DFT results

PBEsol predicts that Ti<sub>4</sub>C<sub>2</sub>SbP (P-6m2) has a V/N of 13.4 Å³ per atom.

PET-OMat-S (machine-learned potential) gives As replacing Si in Ti<sub>2</sub>RhSi<sub>2</sub> (P4/mbm) (1 in 12) a substitution energy of 0.55 eV.

HSE06 gives WIr2Al (P4/mmm) (remark: doubtful: it includes the strain energy of another functional's geometry) a formation energy of -0.74 eV per atom.

r2SCAN predicts that a (0 1 0)-oriented surface of InGa<sub>3</sub>P<sub>2</sub>As<sub>2</sub> (Cm) (10.0 Å film) has a computed E<sub>g</sub>^dir of 1.398 eV.

vdW-DF2 predicts that a (1 1 0)-oriented surface of RhPtNi<sub>2</sub> (P4mm) (7.5 Å film) (remark: doubtful: it includes the strain energy of another functional's geometry) has a surface energy γ of 1.61 J/m2.

HSE06 predicts that BaTl<sub>2</sub>Mo<sub>2</sub>O<sub>8</sub> (R-3m) has an a-axis length of 6.162 angstrom, a cell length c of 22.04 angstrom, a ρ of 5.953 g/cm3, a mean distance to the closest neighbouring atom of 1.987 angstrom and a mean nearest-neighbour (NN) distance of molybdenum for a coordination number of 4 of 1.760 angstrom.

LDA gives a (1 0 0)-oriented surface of MgGaNO (Pca2<sub>1</sub>) (14.0 Å film) (remark: doubtful: it includes the strain energy of another functional's geometry) a surface energy γ of 1.72 J/m2.

r²SCAN+SOC gives Au substituting for Sn in A15 V3Sn (Pm-3n) (1 in 8) a density of electronic states g(E) within roughly 0.4 eV on either side of the Fermi level of 1.205 states/eV per atom.

WC gives Cs2ZnSnTe4 (I-42m) (remark: doubtful: it includes the strain energy of another functional's geometry) a formation energy of -0.61 eV per atom.

r²SCAN+D3(BJ) gives a neutral Zn interstitial in MgCdZn2Se4 (P3m1) (32-atom cell, from the pure elements) a ΔE<sub>f</sub> of 2.29 eV.

r2SCAN gives a (1 0 0)-oriented surface of ScZrTi<sub>2</sub>P<sub>2</sub> (I4mm) (5.5 Å film) a surface energy γ of 2.00 J/m2.

r²SCAN+D3(BJ) predicts that a nanosheet of W<sub>2</sub>Se<sub>3</sub>Te (Pm) (1 layer) has an energy of cleavage of 0.39 J/m2.

SCAN+rVV10 gives a neutral Ga vacancy (site 1 of 7) in Ga7BAs4Sb4 (P1) (32-atom cell) a computed occupied-unoccupied gap of 0.000 eV.

PBEsol gives Pb replacing Sn in Mn<sub>2</sub>AgSnSe<sub>4</sub> (I-42m) (1 in 4) a density of electronic states g(E) within roughly 0.4 eV on either side of the Fermi level of 0.262 states/eV per atom, a total magnetic moment per cell of 0.000 μ_B and a highest spin magnetic moment among all atomic sites of 3.895 μ_B.

PBEsol gives Li<sub>3</sub>Tl<sub>2</sub>Br<sub>5</sub> (C2/m) a computed E<sub>g</sub>^dir of 3.161 eV.

optB88-vdW predicts that Ba2Mg4InGa3 (P-4m2) has a density of electronic states g(E) within roughly 0.4 eV on either side of the Fermi level of 0.639 states/eV per atom.

vdW-DF2 predicts that the (100) surface of Pt2Ag5 (C2/m) (8.9 Å film) (remark: doubtful: it includes the strain energy of another functional's geometry) has a surface energy γ of 1.02 J/m2.

PBEsol predicts that Zn substituting for Al in BeAl2SiN4 (I-42m) (1 in 16) has a total magnetic moment per cell of 1 μ_B and a highest spin magnetic moment among all atomic sites of 0.112 μ_B.

PBEsol predicts that a (1 0 0)-oriented surface of Au<sub>4</sub>In<sub>2</sub>SnSb (I4/mmm) (11.2 Å film) has a surface energy γ of 0.52 J/m2.

PBEsol predicts that Bi substituting for Sn in Ag4Sn2Se5 (C2/m) (1 in 6) has a density of electronic states g(E) within roughly 0.4 eV on either side of the Fermi level of 0.417 states/eV per atom.

r²SCAN+SOC gives Zn replacing In (site 2 of 2) in InGaSb<sub>2</sub> (C222) (1 in 9) (remark: doubtful: the cells may differ in a second way, such as a distortion that only some of them made, so their differences needn't come from the stated change) a density of electronic states g(E) within roughly 0.4 eV on either side of the Fermi level of 0.396 states/eV per atom.

r2SCAN predicts that AgVF<sub>6</sub> (R-3) has an a-axis length of 5.140 angstrom and a cell length c of 14.57 angstrom.

PBEsol gives P substituting for As in Ca2ZnNAs (P4/mmm) (25% P) a density of electronic states g(E) within roughly 0.4 eV on either side of the Fermi level of 0.104 states/eV per atom.

r2SCAN gives a neutral Ag vacancy (next to 4 Ag and 6 Al) in YAg<sub>5</sub>Al<sub>7</sub> (C2) (26-atom cell) a mean outward displacement of first-shell atoms from the defect site of -0.074 angstrom and a maximum displacement of a host atom from its unrelaxed position of 0.180 angstrom.